Relaxed structures from a DFT study of these cases:
- bis(1-dimethylamino-2-propoxo)copper adsorbed on a full inhibitor layer of (dimethylamino)trimethylsilane (bound by SiMe3(NMe2) + H* → SiC3H9* + C2H7N; 2.8 per nm²) on amorphous SiO2 with 4.1 OH per nm²
- the reaction O-H* + Cu(dmap)2 → O-Cu(dmap)* + Hdmap (Cu(dmap)2 = bis(1-dimethylamino-2-propoxo)copper) at a full inhibitor layer of (dimethylamino)trimethylsilane (bound by SiMe3(NMe2) + H* → SiC3H9* + C2H7N; 2.8 per nm²) on amorphous SiO2 with 4.1 OH per nm²
- the reaction O-[C3H9Si]* + Cu(dmap)2 → O-Cu(dmap)* + [C3H9Si]dmap (Cu(dmap)2 = bis(1-dimethylamino-2-propoxo)copper) at a full inhibitor layer of (dimethylamino)trimethylsilane (bound by SiMe3(NMe2) + H* → SiC3H9* + C2H7N; 2.8 per nm²) on amorphous SiO2 with 4.1 OH per nm²
- bis(1-dimethylamino-2-propoxo)copper adsorbed on a full inhibitor layer of (dimethylamino)trimethylsilane (bound by SiMe3(NMe2) + H* → SiC3H9* + C2H7N; 2.8 per nm²), less one molecule per cell, on amorphous SiO2 with 4.1 OH per nm²
- the reaction O-H* + Cu(dmap)2 → O-Cu(dmap)* + Hdmap (Cu(dmap)2 = bis(1-dimethylamino-2-propoxo)copper) at a full inhibitor layer of (dimethylamino)trimethylsilane (bound by SiMe3(NMe2) + H* → SiC3H9* + C2H7N; 2.8 per nm²), less one molecule per cell, on amorphous SiO2 with 4.1 OH per nm²
- the reaction O-[C3H9Si]* + Cu(dmap)2 → O-Cu(dmap)* + [C3H9Si]dmap (Cu(dmap)2 = bis(1-dimethylamino-2-propoxo)copper) at a full inhibitor layer of (dimethylamino)trimethylsilane (bound by SiMe3(NMe2) + H* → SiC3H9* + C2H7N; 2.8 per nm²), less one molecule per cell, on amorphous SiO2 with 4.1 OH per nm²

They can include metastable forms and reference structures, such as a clean host or a free molecule. Learned potentials proposed many of the starting structures, and made any amorphous part.

A slab (C19CuH60N2O62Si32, net moment 1 μB), relaxed in r2SCAN+rVV10 with the first 34 atoms held:
176
Lattice="12.0481 0 0 -0.1842 12.0409 0 0 0 30" pbc="T T F"
H 6.495 8.504 6
H 1.397 2.37 6.221
H 5.891 4.253 6.189
H 11.44 11.547 6.236
O 0.269 11.591 6.618
O 0.771 2.226 6.933
O 8.161 3.645 7.092
H 10.633 4.226 7.212
Si 6.606 3.958 7.436
Si 6.571 8.685 7.449
Si 0.771 0.764 7.654
O 7.192 10.182 7.744
H 2.94 4.14 7.884
Si 9.444 3.98 8.027
O 5.941 2.668 8.148
O 7.549 7.546 8.092
O 5.076 8.57 8.086
O 2.237 0.405 8.21
O 6.488 5.182 8.481
O 9.145 0.083 8.704
O 11.695 0.874 8.784
O 9.067 5.368 8.81
O 3.884 10.753 8.875
O 9.703 2.679 8.951
Si 7.654 6.183 8.968
Si 7.948 10.878 9.001
Si 3.326 0.06 9.346
Si 10.2 1.178 9.301
Si 4.285 9.267 9.312
O 8.806 9.659 9.647
O 2.968 8.441 9.835
O 6.863 11.426 10.101
O 5.329 9.28 10.562
O 2.308 11.819 10.685
Si 3.033 4.303 9.322
O 3.118 5.899 9.434
O 4.477 1.15 9.655
Si 5.362 2.5 9.66
O 4.375 3.719 10.001
O 1.789 3.648 10.127
O 7.313 6.441 10.524
Si 2.882 7.013 10.545
O 6.531 2.588 10.783
O 10.325 1.106 10.903
O 1.409 6.751 11.166
Si 9.177 9.465 11.221
O 11.703 3.302 11.501
O 10.634 10.045 11.516
Si 1.269 3.344 11.634
O 4.121 7.051 11.603
O 9.019 7.946 11.726
Si 7.096 11.467 11.725
O 9.009 3.172 11.753
Si 10.436 2.385 11.907
Si 4.983 8.404 11.929
Si 7.59 2.418 11.993
Si 7.688 7.05 11.968
Si 1.935 0.318 12.094
O 7.935 0.843 12.092
O 8.135 10.315 12.105
O 1.932 1.95 12.172
O 0.244 11.872 12.288
O 6.415 7.923 12.518
O 1.679 4.593 12.615
Si 1.152 6.139 12.644
Si 11.35 10.684 12.814
O 5.882 11.267 12.787
O 4.023 9.288 12.895
O 8.043 5.903 13.038
O 11.672 6.197 13.186
O 2.632 11.616 13.228
O 10.736 1.878 13.393
O 0.19 9.443 13.365
O 7.029 2.785 13.471
O 1.912 7.233 13.597
Si 3.295 10.315 13.92
O 10.333 11.352 13.9
Si 1.105 8.484 14.287
Si 5.877 11.284 14.435
Si 10.329 0.822 14.545
Si 8.6 5.561 14.515
O 9.256 4.074 14.562
H 4.159 2.803 14.686
Si 7.359 1.953 14.846
Si 11.361 6.407 14.789
O 6.286 0.747 14.935
H 4.624 4.492 14.907
O 9.767 6.625 14.944
H 5.617 7.324 14.864
O 2.247 9.482 14.856
O 4.381 10.913 14.933
O 8.794 1.215 14.962
O 6.835 10.207 15.151
O 0.1 7.743 15.32
C 4.264 3.6 15.427
H 9.591 3.833 15.453
O -0.061 5.18 15.624
O 7.415 5.657 15.617
H 4.252 8.209 15.578
O 11.271 0.957 15.825
H 3.263 3.828 15.806
C 5.254 7.819 15.763
H 7.181 4.753 15.888
H 11.623 10.232 15.889
H 11.393 4.478 15.978
O 6.964 2.909 16.113
H 8.643 8.066 16.371
Si 6.396 9.151 16.381
H 5.167 7.049 16.534
Si 5.43 3.106 16.787
H 10.723 9.086 16.867
C 11.143 10.09 16.855
H 10.329 10.813 16.881
H 2.183 11.197 16.884
H 4.584 0.77 16.983
O 10.435 3.592 17.012
C 7.968 8.494 17.109
Cu 11.547 2.077 17.181
H 1.433 0.529 17.439
H 4.514 10.385 17.474
H 1.058 4.477 17.55
H 8.49 9.307 17.618
C 4.897 1.557 17.667
H 6.087 5.345 17.721
H 8.666 5.522 17.707
C 1.642 11.596 17.747
H 7.737 7.722 17.849
H 1.912 8.536 17.833
C 5.506 10.041 17.766
H 11.102 5.344 17.873
H 9.549 0.15 18.02
H 2.196 3.191 17.993
C 5.576 4.45 18.078
C 10.492 4.466 18.133
H 6.069 10.9 18.137
Si 0.321 10.368 18.215
H 5.713 1.169 18.283
H 8.637 1.629 18.287
H 4.064 1.777 18.342
C 1.376 3.812 18.351
H 4.571 4.748 18.391
C 9.102 4.933 18.513
H 2.371 11.745 18.547
C 1.204 8.77 18.635
H 5.388 9.342 18.601
H 7.919 0.062 18.727
C 8.857 0.643 18.702
H 8.457 4.071 18.691
H 0.519 7.923 18.712
N 0.265 2.93 18.776
H 6.101 4.088 18.966
H 9.702 10.261 18.999
H 1.722 4.404 19.207
C 11.156 3.719 19.276
H 9.131 5.552 19.415
H 1.612 1.499 19.53
O 11.552 11 19.534
H 1.769 8.848 19.567
H 10.464 2.99 19.702
C 0.727 2.038 19.858
C 10.271 10.505 19.905
N 9.453 0.79 20.023
H 11.988 1.326 20.098
H 11.494 4.402 20.067
H 10.894 8.453 20.171
H 8.426 2.577 20.418
H 0.98 2.641 20.738
C 10.396 9.238 20.74
C 9.498 11.553 20.689
C 8.588 1.597 20.869
H 7.599 1.127 21.02
H 9.411 8.869 21.033
H 8.53 11.087 20.959
H 10.983 9.434 21.64
H 10.03 11.756 21.626
H 9.05 1.737 21.849

A slab (C11CuH39NO61Si31, net moment 1 μB), relaxed in r2SCAN+rVV10 with the first 34 atoms held:
144
Lattice="12.0481 0 0 -0.1842 12.0409 0 0 0 30" pbc="T T F"
H 6.495 8.504 6
H 1.397 2.37 6.221
H 5.891 4.253 6.189
H 11.44 11.547 6.235
O 0.269 11.591 6.618
O 0.771 2.226 6.933
O 8.161 3.645 7.092
H 10.633 4.226 7.212
Si 6.606 3.958 7.436
Si 6.571 8.685 7.449
Si 0.771 0.764 7.654
O 7.192 10.182 7.744
H 2.94 4.14 7.884
Si 9.444 3.98 8.027
O 5.941 2.668 8.148
O 7.549 7.546 8.092
O 5.076 8.57 8.086
O 2.237 0.405 8.21
O 6.488 5.182 8.481
O 9.145 0.083 8.704
O 11.695 0.874 8.784
O 9.067 5.368 8.81
O 3.884 10.753 8.875
O 9.703 2.679 8.951
Si 7.654 6.183 8.968
Si 7.948 10.878 9.001
Si 3.326 0.06 9.346
Si 10.2 1.178 9.301
Si 4.285 9.267 9.312
O 8.806 9.659 9.647
O 2.968 8.441 9.835
O 6.863 11.426 10.101
O 5.329 9.28 10.562
O 2.308 11.819 10.685
Si 3.015 4.302 9.328
O 3.042 5.897 9.454
O 4.468 1.161 9.658
Si 5.353 2.511 9.651
O 4.376 3.739 9.993
O 1.798 3.617 10.153
O 7.325 6.454 10.524
Si 2.862 7.021 10.568
O 6.546 2.61 10.742
O 10.335 1.104 10.905
Si 9.201 9.482 11.216
O 1.409 6.781 11.251
O 11.731 3.283 11.549
O 10.674 10.046 11.495
O 4.135 7.036 11.587
O 9.027 3.186 11.731
Si 1.299 3.329 11.669
O 9.03 7.968 11.732
Si 7.109 11.483 11.712
Si 10.441 2.383 11.912
Si 4.991 8.393 11.923
Si 7.595 2.453 11.956
Si 7.7 7.067 11.966
Si 1.994 0.3 12.13
O 7.917 0.874 12.09
O 8.172 10.354 12.092
O 1.972 1.938 12.21
O 0.303 11.856 12.369
O 6.425 7.931 12.521
O 1.7 4.592 12.644
Si 1.166 6.138 12.724
O 5.874 11.259 12.739
Si 11.359 10.676 12.818
O 4.013 9.249 12.887
O 8.062 5.919 13.03
O 2.743 11.619 13.249
O 11.703 6.147 13.32
O 10.69 1.873 13.408
O 7.006 2.873 13.404
O 0.171 9.433 13.405
O 1.91 7.235 13.685
O 10.263 11.338 13.832
Si 3.363 10.285 13.949
Si 1.11 8.512 14.347
Si 5.933 11.344 14.38
Si 10.207 0.785 14.497
H 4.034 2.646 14.454
H 4.499 4.347 14.524
Si 8.571 5.621 14.532
O 9.193 4.122 14.617
O 6.135 0.853 14.806
Si 7.257 2.022 14.778
O 8.681 1.246 14.902
Si 11.336 6.461 14.897
O 2.268 9.511 14.875
O 4.534 10.761 14.947
O 9.736 6.684 14.961
O 7.165 10.539 15.009
C 4.12 3.51 15.116
H 3.111 3.778 15.443
O 0.085 7.806 15.392
H 9.47 3.857 15.519
O 7.359 5.77 15.603
H 9.631 8.991 15.572
O 11.105 0.831 15.819
H 7.05 4.886 15.854
O 11.87 5.283 15.868
O 6.813 2.972 16.036
H 11.259 4.556 16.115
H 6.602 7.844 16.426
H 10.091 10.452 16.445
C 9.428 9.584 16.461
Si 7.646 10.084 16.535
Si 5.223 3.165 16.571
H 4.605 0.774 16.914
Cu 11.358 2.002 17.104
O 10.256 3.519 17.051
C 6.53 8.705 17.092
H 5.489 9.039 17.107
H 5.506 5.56 17.276
H 9.692 8.97 17.328
H 8.243 0.351 17.373
C 4.648 1.672 17.531
C 5.21 4.619 17.743
C 7.471 11.533 17.708
H 0.766 4.459 17.813
H 6.432 11.848 17.811
H 3.641 1.859 17.916
H 8.332 5.207 17.907
H 1.954 3.17 18.04
H 4.187 4.751 18.11
H 6.794 8.368 18.099
H 10.772 5.172 18.164
C 10.212 4.232 18.276
H 5.292 1.479 18.392
C 1.114 3.688 18.498
H 5.851 4.452 18.611
H 8.196 3.628 18.695
C 8.779 4.55 18.653
H 7.828 11.24 18.7
N 0.037 2.709 18.767
H 1.384 1.154 19.196
C 10.885 3.373 19.343
H 1.443 4.145 19.439
H 10.198 2.578 19.649
H 8.733 5.053 19.624
C 0.533 1.651 19.662
H 11.792 0.92 19.837
H 11.168 3.957 20.228
H 0.85 2.077 20.621

A molecule (C8H21NOSi), relaxed in r2SCAN+rVV10:
32
C8H21NOSi
Si 1.567 0.099 -0.831
C 0.572 -0.612 -2.243
H 0.595 -1.705 -2.248
H -0.469 -0.29 -2.204
H 0.988 -0.274 -3.196
C 1.403 1.956 -0.785
H 0.356 2.257 -0.756
H 1.866 2.408 -1.667
H 1.903 2.368 0.095
C 3.37 -0.336 -1.039
H 3.793 0.129 -1.932
H 3.509 -1.416 -1.122
H 3.95 0.007 -0.179
O 1.141 -0.586 0.611
C -0.074 -1.206 0.996
C 0.231 -2.169 2.128
C -1.087 -0.153 1.429
N -1.588 0.637 0.314
C -2.639 -0.062 -0.403
C -2.059 1.938 0.752
H -0.48 -1.77 0.144
H 0.612 -1.621 2.993
H -0.664 -2.716 2.427
H 0.992 -2.884 1.817
H -0.571 0.514 2.126
H -1.914 -0.634 1.984
H -3.537 -0.218 0.223
H -2.288 -1.038 -0.738
H -2.931 0.512 -1.283
H -1.247 2.482 1.235
H -2.394 2.517 -0.111
H -2.903 1.868 1.462
